DFT results

Task: estimate the DFT (r2SCAN) result for the (010) surface of MnBiS2Cl [Pnma] (5.7 Å film) (remark: not the ground state).
Answer: largest spin moment on one atom 4.429 μB

Q: What does PET-OMat-S (machine-learned potential) give for monoclinic Pb₄SnSe₄Te [Cm]?
A: The bulk modulus is 39 GPa.